DFT results

PBE predicts that Sr2ZrRuO6 (space group C2/m) has an E_f of -2.57 eV atom⁻¹.

PBEsol gives SrFe2HfO6 (space group R32) an E_f of -2.20 eV atom⁻¹.

r2SCAN gives ordered Hf0.5Zr0.5N (space group P-3m1) an E_f of -1.66 eV atom⁻¹.

RPBE predicts that CuGaF2Cl2 (space group P4mm) (remark: doubtful: it includes the strain energy of another functional's geometry) has an E_f of -1.11 eV atom⁻¹.

PET-MAD-S 1.6 (machine-learned potential) gives Pb3ZnS4 (space group R-3m) an E_f of -0.65 eV atom⁻¹.

PBE predicts that CrNiP (space group Pnma) has an E_f of -0.52 eV atom⁻¹.

r2SCAN gives MnFeTiO5 (space group Cm) (remark: doubtful: it includes the strain energy of another functional's geometry) an E_f of -2.36 eV atom⁻¹.

MACE-MPA-0 (machine-learned potential) predicts that Sr2PbSnO6 (space group Fm-3m) has an E_f of -2.05 eV atom⁻¹.